First-principles data

monoclinic HfO2 in P21/c, Ca on Hf's site next to In on Hf's site
functional: hybrid DFT (HSE06)
total magnetic moment in charge state -3: 0 Bohr magnetons

rhombohedral lanthanum aluminum oxide, F-F pair (FO–FO)
functional: hybrid DFT (HSE06)
total magnetic moment in charge state +2: 0 Bohr magnetons

beta-Ga2O3 in C2/m, Al on Ga's site next to Hf on Ga's site
functional: hybrid DFT (HSE06)
total magnetic moment in charge state +1: 0 Bohr magnetons

wurtzite gallium(III) nitride in P6₃mc, #186, S-Be pair (SN–BeGa)
functional: hybrid DFT (HSE06)
total magnetic moment in charge state 0: 0 Bohr magnetons

4H-carborundum, N-Si pair (Nᵢ–Si_C)
functional: hybrid DFT (HSE06)
remark: Si_C–N_i(+3) can rearrange into a lower defect; Si_C–N_i can rearrange into a lower defect
total magnetic moment in charge state +3: 0 Bohr magnetons

monoclinic zirconium oxide, Ti-Ga pair (TiZr–GaZr)
functional: hybrid DFT (HSE06)
remark: the host may rearrange around Ga_Zr–Ti_Zr(+1)
total magnetic moment in charge state +1: 2 Bohr magnetons

hafnium zirconate in Pc, #7, Y-Ta pair (YZr–TaHf), long-range-ordered alloy
functional: hybrid DFT (HSE06)
total magnetic moment in charge state +1: 1 Bohr magnetons
total magnetic moment in charge state 0: 0 Bohr magnetons
total magnetic moment in charge state -1: 1 Bohr magnetons

bixbyite yttrium(III) oxide, H-vacancy pair (Hᵢ–Va_Y)
functional: hybrid DFT (HSE06)
remark: the host may rearrange around v_Y–H_i(+2)
total magnetic moment in charge state +2: 2 Bohr magnetons

α-quartz silicon dioxide, substitutional C impurity at the Si site (CSi)
functional: hybrid DFT (HSE06)
total magnetic moment in charge state +1: 1 Bohr magnetons
total magnetic moment in charge state 0: 0 Bohr magnetons

wurtzite aluminium nitride, N-Hf pair (Nᵢ–Hf_Al)
functional: hybrid DFT (HSE06)
remark: another spin is within 0.1 eV
total magnetic moment in charge state +2: 2 Bohr magnetons

diamond cubic elemental silicon in Fd3̄m, #227, Li-vacancy pair (Liᵢ–Va_Si)
functional: hybrid DFT (HSE06)
remark: the atom fills the vacancy
total magnetic moment in charge state -2: 1 Bohr magnetons

zinc-blende GeSi, vacancy-P pair (VGe–PGe), long-range-ordered alloy
functional: hybrid DFT (HSE06)
remark: P_Ge–v_Ge(-1) can rearrange into a lower defect; the host may rearrange around P_Ge–v_Ge(-1); P_Ge–v_Ge can rearrange into a lower defect
total magnetic moment in charge state -1: 0 Bohr magnetons

alpha-aluminium oxide in R3̄c, #167, vacancy-C pair (VAl–CAl)
functional: hybrid DFT (HSE06)
total magnetic moment in charge state -1: 1 Bohr magnetons
total magnetic moment in charge state -2: 0 Bohr magnetons

bixbyite In2O3 in Ia-3, Sn on In's site next to Zr on In's site
functional: hybrid DFT (HSE06)
total magnetic moment in charge state +2: 0 Bohr magnetons

hexagonal boron nitride, N-C pair (NB–CB)
functional: hybrid DFT (HSE06)
remark: some electrons of C_B–N_B(-2) may be the host's own
total magnetic moment in charge state -2: 1 Bohr magnetons

dicopper oxide in Pn3̄m, #224, vacant Cu site (VCu)
functional: hybrid DFT (HSE06)
remark: the host may rearrange around v_Cu(0)
total magnetic moment in charge state 0: 1 Bohr magnetons

rutile TiO2 in P42/mnm, interstitial H
functional: hybrid DFT (HSE06)
remark: sensitive to the host's soft mode
total magnetic moment in charge state +1: 0 Bohr magnetons
total magnetic moment in charge state 0: 1 Bohr magnetons

B4 zinc(II) oxide, Na-Li pair (NaZn–LiZn)
functional: hybrid DFT (HSE06)
total magnetic moment in charge state -1: 1 Bohr magnetons
total magnetic moment in charge state -2: 0 Bohr magnetons

diamond-cubic germanium in Fd3̄m, #227, Bi-vacancy complex (VGe–BiGe)
functional: hybrid DFT (HSE06)
remark: another spin is within 0.1 eV
total magnetic moment in charge state -1: 2 Bohr magnetons